DFT results

Q: What does r2SCAN+rVV10 give for amorphous Ge–Se (30 at.% Ge and 70 at.% Se) (remark: a learned potential made the glass; this method failed its lab check; its conductivities tend to be low)?
A: The κ$_{AF}$ at 600 K is 0.150 W/(m K).